First-principles data

HSE06 on r2SCAN geometries predicts that an H atom (of a hydroxyl; nearest O at 0.968 and 2.53 Å; its O has In at 2.06 Å (which has 4 O), In at 2.30 Å (5 O)) at interstitial H (charge +1; as a hydroxyl; nearest metals In at 2.6 Å, In at 2.6 Å, Zn at 3.7 Å, Zn at 3.7 Å and Zn at 3.8 Å) in low-density a-InGaZnO₄ model with ρ = 4.75 g·cm⁻³ (remark: such values missed their lab check, which had only other elements; a learned potential made the glass) has a C_Q(²H) of 0.299 MHz and a quadrupolar asymmetry of 0.09.
harmonic transition-state theory on optB88-vdW//rev-vdW-DF2 gives the reaction Ni(tmeda)Cl* → Ni(tmeda)* + Cl* on Ni-terminated δ-Ni2Si(100) (axes b < a < c) (tmeda: tetramethylethylenediamine) (remark: the same calculation in rev-vdW-DF2 missed its lab check on barriers) a log10 of the rate constant of the forward reaction in s⁻¹ at 200 °C of 12.7, a log10 of the rate constant of the forward reaction in s⁻¹ at 300 °C of 12.6, a log10 of the rate constant of the forward reaction in s⁻¹ at 400 °C of 12.6 and a lg(k_rev/s⁻¹) at 300 °C, site-normalised, unit coverages of 8.7.
LAK on r2SCAN geometries predicts that a Ga atom (bonded to 4 O; 2.97 Å from the defect) at an O vacancy holding one H (charge +1; as H on metal; the missing O was bonded to 1 In, 1 Ga and 1 Zn; nearest metals Zn at 1.7 Å, In at 2.1 Å, Ga at 2.5 Å, Ga at 3.0 Å and Zn at 3.6 Å) in amorphous 2:1:1 indium-gallium-zinc oxide (remark: such values missed their lab check; a learned potential made the glass; includes a lasting rearrangement of the glass) has a nuclear quadrupole coupling constant C_Q of ⁷¹Ga of 30.1 MHz.
DFT-r2SCAN gives Al at the Σ3 (112)[1-10] symmetric tilt grain boundary in fcc Ir (most stable site, one solute atom per 0.72 nm²) a d_min(Al-Ir) at the Al solute of 2.59 Å, a Bader partial charge of the Al impurity atom of 2.29 e and a volume of the Voronoi polyhedron around the Al solute of 14.2 Å3.
RPBE//rev-vdW-DF2 gives the reaction Ti(CH3CH(CH3)O)3(NH)* → Ti(CH3CH(CH3)O)2(NH)* + CH3CH(CH3)O* on N/Ti-terminated TiN(100) (remark: this method puts whole depositions too far uphill) a reaction energy for separately adsorbed reactants and products of 0.25 eV.
binary-encounter-Bethe (BEB) theory on Hartree-Fock orbitals with an ωB97M-V threshold predicts that gaseous SiH2(thf) (name: dihydrido(tetrahydrofuran)silicon) (remark: not checked against measurements) has a σ_max (total electron-impact ionization) of 15.6 Å² and an energy of the electron-impact ionisation cross-section maximum of 70 eV.
HSE06 on r2SCAN+rVV10 geometries gives the 180° domain wall on the (112̄0) plane in wurtzite ZnO ({11-20} inversion domain boundary, biaxially strained by +4% in the plane normal to [0001]) (remark: not checked against measurements) a domain wall energy density of 129.3 mJ/m² and an Ea for one-step motion of the whole domain wall, per unit area of 73.2 mJ/m².
r2SCAN+rVV10 gives a free-standing (100) film of 6 cation layers cut from monoclinic (P21/c) Hf0.5Zr0.5O2 (Hf and Zr in alternate planes, with 4 H2O taken up on each face per 27 Å² cell) (remark: not checked against measurements; some molecules are loosely bound and turn easily; sensitive to the arrangement of H) a vertical distance from cation layer 1 to cation layer 2, counted from the face where the vacuum level is higher of 2.253 Å, a vertical distance from cation layer 2 to cation layer 3, counted from the face where the vacuum level is higher of 2.791 Å, a vertical distance from cation layer 3 to cation layer 4, counted from the face where the vacuum level is higher of 2.253 Å, a vertical distance from cation layer 4 to cation layer 5, counted from the face where the vacuum level is higher of 2.791 Å and a vertical distance from cation layer 5 to cation layer 6, counted from the face where the vacuum level is higher of 2.253 Å.